Simulation summary

| crystal | system | method | remark | polar cation displacement in the armchair direction at s = 0.17 Å [Å] | polar cation displacement in the armchair direction at s = 0.4 Å [Å] | polar cation displacement in the armchair direction at s = 0.68 Å [Å] | polar cation displacement in the armchair direction at s = 1.08 Å [Å] | polar cation displacement in the armchair direction at s = 1.43 Å [Å] |
|---|---|---|---|---|---|---|---|---|
| an SnS-type monolayer of GeS | at -1% biaxial strain, uniform polarization reversal at fixed lattice, s is the path length over all atoms | r2SCAN+rVV10 | not checked against measurements | 0.59 | 0.44 | 0.24 | 0.02 | 0.00 |